formula; case; method; R_I–Br [Å]
gaseous IBr⁻; doublet, anion of: iodine monobromide; ωB97X-D3(BJ); 2.976